Computed values

Within DFT (PBEsol), interstitial H at the L1_2 Al3Sc Σ5 (210)[001] symmetric tilt grain boundary (segregant areal density 0.89 nm^-2) (remark: not checked against measurements) is found to have a ΔE_seg, most stable site, referenced to the like site in bulk Al3Sc (negative for binding) of -0.46 eV.